When Fr2K2OBr2 (I4/mmm) is calculated with PBE0-1/3, the calculated band gap is 3.5 eV. We ran LAK on Ir$_2$TaB$_4$ (Immm, No. 71) (remark: doubtful: it includes the strain energy of another functional's geometry) and found that its formation energy is -0.4 eV per atom.